First-principles data

- Sn2CrInCl8 (space group No. 2): r²SCAN+U+rVV10 chromium site moment 2.72 μ_B